| compound | system | theory | remark | Hf 4f7/2 relative binding energy (substrate line set to zero) [eV] |
|---|---|---|---|---|
| aminated (001) surface of monoclinic HfO2 with 3.8 bridging NH2 and 3.8 bridging OH groups per nm² | surface Hf atom (bonded to 6 O, and to F of the adsorbate; 1.6 Å below the adsorbate-free surface's top heavy atom) beside reacted HF (split into F (on Hf) and H (on N)), coverage 0.95 per nm² | PBEsol ΔSCF on r²SCAN+rVV10 geometries | its lab check passed, but had no case like this; the surface is metastable, as it has a lower form; other products may be lower; less sure for a transition metal in a compound | 0.24 |